DFT results

one Ru atom replacing one Si atom 4.4 Å under the Si-terminated (111) face of TiSi2 in the C54 structure (axes a < b < c) was studied in BEEF-vdW on rescaled rev-vdW-DF2 geometries (remark: the same calculation in rev-vdW-DF2 missed its lab check on pure metals; the clean surface is partly reconstructed), where its substitution energy (Ru taken from solid Ru, Si returned to solid Si) equals 1.04 eV.
Cu-doped ferromagnetic Ni(111) (one Ni site substituted, 4.0 Å below the surface) was studied in r2SCAN+rVV10 on rescaled rev-vdW-DF2 geometries (remark: the same calculation in rev-vdW-DF2 missed its lab check on pure metals), where its substitution energy (Cu taken from solid Cu, Ni returned to ferromagnetic solid Ni) equals 0.25 eV.
Within rev-vdW-DF2, P substituting for one Mo atom at a depth of 1.7 Å in Si-terminated hexagonal MoSi2(10-11) (P relaxes off the site) (remark: this method missed its lab check on pure metals; metastable, as the impurity lies lower away from the site) is found to have a substitution energy (P taken from gaseous PH3 minus 3/2 H2, Mo returned to solid Mo) of 1.42 eV and a segregation energy (from the like site 4.6 Å deep, negative if this site is favored) of -2.42 eV.
a single Zn dopant replacing a host atom 4.5 Å under the Pd(111) surface was studied in rev-vdW-DF2 (remark: this method missed its lab check on pure metals), where its substitution energy (Zn taken from solid Zn, Pd returned to solid Pd) equals -1.47 eV.